We ran r²SCAN on NbRhP (space group Pnma) and found that its real part of the dielectric constant at a wavelength of 633 nm is 8.4 and its ε″(633 nm) is 26.
When Ba₂Pd₂Zn₁₅ (space group R3̄m) is calculated with r²SCAN, the real part of the dielectric constant at a wavelength of 633 nm is -12 and the ε″(633 nm) is 21.